First-principles data

HSE06 run on BaSr2AlO4F (space group I4/mcm), -0.8% biaxial strain in the (110) plane finished: strain normal to the (110) plane = 0.564 %
MACE-MPA-0 (machine-learned potential) run on CaZnOS (calcium zinc oxysulfide) (space group P63mc) finished: volume = 18 Å³/atom
LDA run on Ca3O12Sr (space group C2) finished: hole mass (harmonic mean over directions) = 2.068 m_e
HSE12 run on BaK2MnO8V2 (space group P-3m1), biaxially strained by -2% in the (11-20) plane finished: largest spin moment on one atom = 4.559 μB
r2SCAN run on Sn2Cd3Hg3Se2Te6 (space group P1) finished: calculated band gap = 0.3 eV
MACE-MPA-0 (machine-learned potential) run on LiPd8 (space group I4/mmm) finished: bulk modulus = 120 GPa
r2SCAN run on In2Mg2O5 (space group P63/mmc) (remark: doubtful) finished: hole mass (harmonic mean over directions) = 3.468 m_e
r2SCAN run on AgAuPd8 (space group P2/m), in the unit cell of Cu8AgAu finished: elastic Debye temperature = 350.6 K
PBEsol run on Ba2O6PbW (space group C2/m) finished: elastic Debye temperature = 256.3 K
MACE-MPA-0 (machine-learned potential) run on AlFe4Hf5 (space group P4/mmm) (remark: without LO-TO splitting) finished: highest zone-center phonon = 244 cm-1
r²SCAN+rVV10 run on AgAsC2Mn4 (space group P-6m2) finished: volume = 12 Å³/atom
HSE06 run on Hg3S4Sn (space group Pm-3m), in the unit cell of Pb3SnS4 finished: calculated band gap = 0.0 eV
PBEsol+DMFT run on Al2GaRu12 (space group I4/m) finished: largest lasting moment of a d shell in the paramagnet = 0.195 μB, largest instantaneous moment of a d shell = 1.578 μB, mass enhancement of the quasiparticles = 1.262
LDA run on MoN2Zn (space group P-6m2) finished: density of states within about 0.4 eV of the Fermi level = 0.375 states/eV per atom
HSE06 run on As2BaO8Ti (space group P-3), biaxially strained by +3% in the (0001) plane finished: lattice constant a = 5.296 Å, lattice constant c = 7.491 Å, density = 4.226 g/cm³, mean distance to the nearest neighbour = 1.812 Å, shortest distance from O to its first shell of neighbours = 1.658 Å, longest distance from O to its first shell of neighbours = 1.936 Å
LAK run on AgAuCuIn (space group F-43m) (remark: doubtful: it includes the strain energy of another functional's geometry) finished: formation energy = 0.1 eV/atom
LDA run on Co4Ir3Ru (space group Pmmm) finished: density of states within about 0.2 eV of the Fermi level = 1.331 states/eV per atom, spin polarisation near the Fermi level = 0.82 %, largest spin moment on one atom = 0.732 μB
PET-MAD-S 1.6 (machine-learned potential) run on AgO6Sr2W (space group C2/m) finished: lowest optical phonon at the zone centre (negative if imaginary) = 69.82 cm⁻¹
LDA run on BeCl2 (space group Ibam), on the lattice of BeBr2 finished: electron effective mass = 0.36 m_e
GW (G₀W₀@r²SCAN) run on Hg3STe3Zn (space group R3m), sheared by +5.4% between the [11-20] and [0001] axes (remark: doubtful: the cell may not be fully relaxed) finished: calculated smallest direct gap = 0.382 eV
HSE06 run on Al4NiPt2Rh (space group Imm2), uniaxially strained by -0.8% along [010] finished: calculated band gap = 0.0 eV
PBEsol run on Ba2Ni2Al (space group Immm), on the lattice of Ca2Ni2Al finished: density of states within about 0.2 eV of the Fermi level = 0.677 states/eV per atom
HSE06+D3(BJ) run on C2Cl4N3P (space group Cmcm) (remark: without LO-TO splitting) finished: highest zone-center phonon = 1587 cm-1
PBEsol run on γ-tellurium(IV) oxide, sheared by +4.5% between the [010] and [100] axes finished: electron effective mass = 0.58 m_e